* Ag₂Cu₃Al₂ (space group C2/m, no. 12), -1% uniaxial strain along [001]: r²SCAN electronic density of states near the Fermi level (within about 0.2 eV) 0.251 states/eV per atom, elastic strain energy 0.243 meV/atom, uniaxial stress (tension positive) -0.184 GPa
* BaPd₂Sn₂ (space group C2/m, no. 12): HSE electronic density of states near the Fermi level (within about 0.2 eV) 0.444 states/eV per atom
* W3Ru (space group Pm-3n): HSE electronic density of states near the Fermi level (within about 0.2 eV) 0.787 states/eV per atom
* CaAg3B (space group P-6m2), on the lattice of CaPt3B: r2SCAN+SOC electronic density of states near the Fermi level (within about 0.2 eV) 0.391 states/eV per atom